Simulation summary

Nb₂VO₆ (No. 136) by r2SCAN → maximum magnetic moment on an individual atom 1.89 μB, μ_0M_s 0.00 T, lowest energy among non-FM spin configurations, referenced to FM -16 meV per magnetic atom
NiRhO₃ (No. 148) by r2SCAN → maximum magnetic moment on an individual atom 1.65 μB, μ_0M_s 0.69 T
YCoGe (No. 129) by r2SCAN → maximum magnetic moment on an individual atom 1.40 μB, μ_0M_s 0.00 T, absolute value of the spin polarization at E_F 0.00 %, lowest energy among non-FM spin configurations, referenced to FM -39 meV per magnetic atom
TiNb₂ (No. 69) by r2SCAN → maximum magnetic moment on an individual atom 0.55 μB, μ_0M_s 0.00 T, absolute value of the spin polarization at E_F 0.00 %, lowest energy among non-FM spin configurations, referenced to FM -7 meV per magnetic atom